Simulation summary

1. TaN in P63/mmc, (10-10) surface, 5.1 Å film: GGA-PBE average nearest-neighbor distance 2.142 Å, distance between the top and bottom atomic planes of the slab 3.809 Å, shortest nearest-neighbor distance 2.126 Å
2. NiSi2 in Fm-3m, (111) surface, 18.7 Å film: GGA-PBEsol average nearest-neighbor distance 2.323 Å, distance between the top and bottom atomic planes of the slab 16.91 Å, shortest nearest-neighbor distance 2.296 Å
3. Si1 Ti1 in P6₃/mmc, (101̄0) surface, film thickness 11.8 Å: GGA-PBEsol average nearest-neighbor distance 2.512 Å, distance between the top and bottom atomic planes of the slab 10.04 Å, shortest nearest-neighbor distance 2.479 Å
4. Mg1 Pb2 Se1 Te2 in I4mm, (110) surface, film thickness 6.3 Å: r²SCAN average nearest-neighbor distance 2.829 Å, distance between the top and bottom atomic planes of the slab 3.511 Å, shortest nearest-neighbor distance 2.679 Å
5. Ni1 S4 Zn1 in P2₁/c, (010) surface, film thickness 8.6 Å: r²SCAN average nearest-neighbor distance 2.166 Å, distance between the top and bottom atomic planes of the slab 7.112 Å, shortest nearest-neighbor distance 2.047 Å
6. S3 Sb4 Te3 in C2/m, (010) surface, film thickness 8.2 Å: DFT-LDA average nearest-neighbor distance 2.575 Å, distance between the top and bottom atomic planes of the slab 7.681 Å, shortest nearest-neighbor distance 2.418 Å
7. C1 N1 Nb1 V1 in P3m1, (112̄0) surface, film thickness 5.8 Å: GGA-PBE average nearest-neighbor distance 1.998 Å, distance between the top and bottom atomic planes of the slab 4.356 Å, shortest nearest-neighbor distance 1.891 Å
8. trigonal Te in P3121, (0001) surface, 17.9 Å film: DFT-LDA average nearest-neighbor distance 3.028 Å, distance between the top and bottom atomic planes of the slab 15.34 Å, shortest nearest-neighbor distance 3.015 Å
9. rock-salt HfC in Fm3̄m, (001) surface, film thickness 4.6 Å: GGA-PBEsol average nearest-neighbor distance 2.195 Å, distance between the top and bottom atomic planes of the slab 2.223 Å, shortest nearest-neighbor distance 2.195 Å
10. Ni2GeSi in P21/m, (010) surface, 5.1 Å film: GGA-PBE average nearest-neighbor distance 2.280 Å, distance between the top and bottom atomic planes of the slab 3.439 Å, shortest nearest-neighbor distance 2.250 Å
11. Ga1 Sb1, (110) surface, film thickness 8.8 Å: GGA-PBE average nearest-neighbor distance 2.680 Å, distance between the top and bottom atomic planes of the slab 7.183 Å, shortest nearest-neighbor distance 2.667 Å
12. Cl2 Nb1 S2 in C2/m, isolated sheet, 1 layer thick: PBE+D3(BJ) average nearest-neighbor distance 2.329 Å, thickness between the outermost atoms 4.069 Å, cell parameter a 6.216 Å, cell length b 11.05 Å
13. galena (PbS) in Fm-3m, (001) surface, 6.0 Å film: r²SCAN average nearest-neighbor distance 2.657 Å, distance between the top and bottom atomic planes of the slab 2.854 Å, shortest nearest-neighbor distance 2.657 Å
14. ZrTiSe4 in P2/m, sheet, 1 layer: PBE+D3(BJ) average nearest-neighbor distance 2.593 Å, thickness between the outermost atoms 3.216 Å, cell parameter a 3.623 Å, cell length b 6.276 Å
15. WReSe4 in P-1, sheet, 2 layers: PBE+D3(BJ) (remark: doubtful: the cells may differ in a second way, such as a distortion that only some of them made, so their differences needn't come from the stated change) average nearest-neighbor distance 2.518 Å, thickness between the outermost atoms 10.15 Å, mean interlayer distance 6.409 Å
16. TaW, (010) film, about 9 Å thick ({110} on the underlying cubic axes), with Ti for the outermost Ta: GGA-PBEsol average nearest-neighbor distance 2.680 Å, thickness between the outermost atoms 6.744 Å, nearest-neighbour distance from a substitution site to the rest of the slab 2.735 Å
17. Mg1 O3 Zn2 in Imm2, (010) surface, film thickness 19.4 Å: r²SCAN average nearest-neighbor distance 1.945 Å, distance between the top and bottom atomic planes of the slab 17.64 Å, shortest nearest-neighbor distance 1.855 Å
18. C1 Hf3 N2 in Immm, (001) surface, film thickness 9.6 Å: r²SCAN average nearest-neighbor distance 2.210 Å, distance between the top and bottom atomic planes of the slab 7.933 Å, shortest nearest-neighbor distance 2.142 Å
19. Zr2Zn, (100) film, about 8 Å thick, with Au for the outermost Zn: GGA-PBE average nearest-neighbor distance 2.891 Å, thickness between the outermost atoms 6.398 Å, nearest-neighbour distance from a substitution site to the rest of the slab 2.878 Å
20. As1 Ga3 P1 Sb1 in P3m1, (112̄0) surface, film thickness 4.1 Å: GGA-PBEsol average nearest-neighbor distance 2.389 Å, distance between the top and bottom atomic planes of the slab 2.998 Å, shortest nearest-neighbor distance 2.290 Å
21. omega-Hf, (0001) surface, film thickness 13.1 Å: DFT-LDA average nearest-neighbor distance 2.838 Å, distance between the top and bottom atomic planes of the slab 11.76 Å, shortest nearest-neighbor distance 2.806 Å
22. Fe1 Se1 Te1 in Pmn2₁, (100) surface, film thickness 5.6 Å: GGA-PBE (remark: doubtful) average nearest-neighbor distance 2.298 Å, distance between the top and bottom atomic planes of the slab 3.840 Å, shortest nearest-neighbor distance 2.204 Å
23. MnP-type NiGe, (001) surface, film thickness 11.5 Å: r²SCAN average nearest-neighbor distance 2.332 Å, distance between the top and bottom atomic planes of the slab 10.38 Å, shortest nearest-neighbor distance 2.313 Å
24. Mo1 N1 Ti1 in I4̄m2, (100) surface, film thickness 6.4 Å: GGA-PBE average nearest-neighbor distance 2.041 Å, distance between the top and bottom atomic planes of the slab 4.649 Å, shortest nearest-neighbor distance 1.982 Å
25. Ge6 Ti2 W1 in C222, (001) surface, film thickness 6.7 Å: GGA-PBEsol average nearest-neighbor distance 2.634 Å, distance between the top and bottom atomic planes of the slab 4.635 Å, shortest nearest-neighbor distance 2.579 Å
26. P1 Sn1 in P3̄m1, (112̄0) surface, film thickness 8.3 Å: GGA-PBE average nearest-neighbor distance 2.409 Å, distance between the top and bottom atomic planes of the slab 6.583 Å, shortest nearest-neighbor distance 2.199 Å
27. Ga3AlP3As in R3m, (11-20) surface, 5.8 Å film: GGA-PBEsol average nearest-neighbor distance 2.351 Å, distance between the top and bottom atomic planes of the slab 4.535 Å, shortest nearest-neighbor distance 2.316 Å
28. Mo1 W2 in Fmmm, (010) surface, film thickness 11.3 Å: GGA-PBE average nearest-neighbor distance 2.693 Å, distance between the top and bottom atomic planes of the slab 8.840 Å, shortest nearest-neighbor distance 2.673 Å
29. L10 AuAg, (101) surface, film thickness 12.0 Å: GGA-PBE average nearest-neighbor distance 2.907 Å, distance between the top and bottom atomic planes of the slab 9.611 Å, shortest nearest-neighbor distance 2.894 Å
30. Hf1 Se8 Ta2 Zr1, isolated sheet: GGA-PBE average nearest-neighbor distance 2.632 Å, thickness between the outermost atoms 3.270 Å, cell parameter a 7.249 Å, cell length b 12.61 Å, mean bond length at the Hf site for 6-fold coordination 2.674 Å, mean bond length at the Zr site for 6-fold coordination 2.689 Å
31. Na1 Sb1 Zn1, (100)-oriented film, roughly 9 Å in thickness, outermost Zn sites occupied by Hg: GGA-PBE average nearest-neighbor distance 2.941 Å, thickness between the outermost atoms 6.865 Å, nearest-neighbour distance from a substitution site to the rest of the slab 2.776 Å
32. C3 Ge1 Sn4 in R3m, (112̄0) surface, film thickness 5.7 Å: GGA-PBE average nearest-neighbor distance 2.050 Å, distance between the top and bottom atomic planes of the slab 4.360 Å, shortest nearest-neighbor distance 1.302 Å